monoclinic francium copper arsenide (FrCuAs) in C2/m, monoclinic, (010) slab, film thickness 6.2 Å by r2SCAN -> mean nearest-neighbor separation 2.713 Å, height difference between the highest and lowest nuclei in the film 5.306 Å, shortest nearest-neighbor distance 2.257 Å